| Crystal | Space group | Method | Result |
|---|---|---|---|
| AlZn2AuCa | Imm2, no. 44 | r2SCAN meta-GGA | elastic constant (C11) 81.7 GPa; elastic constant (C12) 58.3 GPa; elastic constant (C13) 74.8 GPa; elastic constant (C22) 89.1 GPa; elastic constant (C23) 63.3 GPa; elastic constant (C33) 112 GPa |
| CaGd2O4 | Cmcm | r2SCAN meta-GGA | elastic constant (C44) 72.0 GPa; elastic constant (C55) 4.8 GPa; elastic constant (C66) 41.5 GPa |